Formula & Theory & Remark & Result \\
\hline
Cu(001) on TaB(111) (CrB structure) & r2SCAN+rVV10 & - & work of separation 3.54 J/m^2; work of adhesion (lesser of the work of separation and twice the metal surface energy) 3.54 J/m^2; θ$_c$ 41 °; interlayer distance at the interface 1.79 Å \\
tetragonal TiAl(101) on an orthorhombic AlInN$_2$(010) [wurtzite (10-10)] substrate & r2SCAN+rVV10 & this method failed a lab check: work of separation & work of separation 2.69 J/m^2 \\
hexagonal Ti$_5$Si$_3$(10$\bar{1}$0) on a cubic CdTe(110) substrate & r2SCAN+rVV10 & this method failed a lab check: work of separation & work of separation 1.70 J/m^2 \\
orthorhombic LaCrO3(001)/orthorhombic CaTiO3(001) junction & r2SCAN+rVV10 & - & work of separation 3.27 J/m^2; shortest nearest-neighbor distance across the interface 1.96 Å; interfacial dipole energy 0.12 eV \\
TaN(10$\bar{1}$1) (P$\bar{6}$2m) on a cubic CsPbF$_3$(100) substrate & r2SCAN+rVV10 & this method failed a lab check: work of separation & work of separation 1.25 J/m^2 \\
Cu(001) on Mg-terminated aluminium diboride-structured MgB$_2$(0001) & r2SCAN+rVV10 & - & work of separation 2.90 J/m^2; work of adhesion (lesser of the work of separation and twice the metal surface energy) 2.90 J/m^2; θ$_c$ 64 °; interlayer distance at the interface 2.14 Å \\
P6/mmm ThNi2(10-11) on Pmmn Cu3Al(021) & r2SCAN+rVV10 & - & work of separation 2.97 J/m^2; shortest nearest-neighbor distance across the interface 2.40 Å; work function of ThNi$_2$ minus that of Cu$_3$Al -1.29 eV \\
hexagonal V$_2$AlC(0001) on an orthorhombic YF$_3$(010) substrate & r2SCAN+rVV10 & this method failed a lab check: work of separation & work of separation 0.84 J/m^2 \\
rhombohedral Ni$_3$C(10$\bar{1}$4) on a monoclinic MoTe$_2$(001) substrate & r2SCAN+rVV10 & - & work of separation 1.71 J/m^2; shortest nearest-neighbor distance across the interface 2.38 Å; work function of Ni$_3$C minus that of MoTe$_2$ -0.46 eV \\
TiSi$_2$(111) (Fddd) on a monoclinic HfO$_2$(11$\bar{1}$) substrate & r2SCAN+rVV10 & this method failed a lab check: work of separation & work of separation 0.90 J/m^2 \\
two-layer Bi$_2$Se$_3$ slab & r2SCAN+rVV10 & this method failed a lab check: work of separation & work of separation 0.29 J/m^2 \\
R-3 Mo3Te4(10-11) on Pnma TiSi(210) & r2SCAN+rVV10 & - & work of separation 1.27 J/m^2; shortest nearest-neighbor distance across the interface 2.59 Å; work function of Mo$_3$Te$_4$ minus that of TiSi 0.48 eV \\
hexagonal TiB$_2$(10$\bar{1}$1) on a monoclinic VS$_4$(11$\bar{1}$) substrate & r2SCAN+rVV10 & this method failed a lab check: work of separation & work of separation 2.09 J/m^2 \\
Os(0001) on rutile-structured RuO$_2$(100) & r2SCAN+rVV10 & - & work of separation 2.60 J/m^2; work of adhesion (lesser of the work of separation and twice the metal surface energy) 2.60 J/m^2; θ$_c$ 107 °; interlayer distance at the interface 1.65 Å \\
rhombohedral SmSI(0001) on a cubic AlP(110) substrate & r2SCAN+rVV10 & - & work of separation 0.21 J/m^2; shortest nearest-neighbor distance across the interface 3.77 Å; interfacial dipole energy -0.30 eV \\
cubic CaS(100) on an InSe(0001) (P6$_3$/mmc) substrate & r2SCAN+rVV10 & - & work of separation 0.27 J/m^2; shortest nearest-neighbor distance across the interface 3.40 Å; interfacial dipole energy -0.19 eV \\
cubic Ni$_3$Ge(111) on an orthorhombic Ca$_2$Ge(100) substrate & r2SCAN+rVV10 & this method failed a lab check: work of separation & work of separation 1.53 J/m^2 \\
Fm-3m PrH2(111) on R-3m Y2C(0001) & r2SCAN+rVV10 & - & work of separation 1.22 J/m^2; shortest nearest-neighbor distance across the interface 2.42 Å; work function of PrH$_2$ minus that of Y$_2$C -1.29 eV \\
I-42d AgGaTe2(103) on I-42d AgAlTe2(103), fit 3 & r2SCAN+rVV10 & - & work of separation 1.13 J/m^2; distance between the closest film and substrate atoms 2.62 Å; dipole at the interface -0.39 eV \\
R-3m SrCN2(01-12) on P42/mnm ZnF2(100) & r2SCAN+rVV10 & - & work of separation 0.78 J/m^2; shortest nearest-neighbor distance across the interface 2.02 Å; interfacial dipole energy -2.38 eV \\
monoclinic Ca$_3$WO$_6$(10$\bar{1}$) on an orthorhombic Sb$_2$Se$_3$(100) substrate & r2SCAN+rVV10 & - & work of separation 0.52 J/m^2; shortest nearest-neighbor distance across the interface 2.04 Å; interfacial dipole energy -0.56 eV \\
orthorhombic V$_3$B$_4$(112) on a monoclinic ZrO$_2$(11$\bar{1}$) substrate & r2SCAN+rVV10 & this method failed a lab check: work of separation & work of separation 1.68 J/m^2 \\
hexagonal YSi$_2$(10$\bar{1}$0) on a monoclinic Ni$_5$Ge$_3$(100) substrate & r2SCAN+rVV10 & - & work of separation 3.36 J/m^2; shortest nearest-neighbor distance across the interface 2.20 Å; work function of YSi$_2$ minus that of Ni$_5$Ge$_3$ -0.15 eV \\
cubic Nb$_3$Au(100) on a tetragonal WO$_3$(001) substrate & r2SCAN+rVV10 & this method failed a lab check: work of separation & work of separation 3.06 J/m^2 \\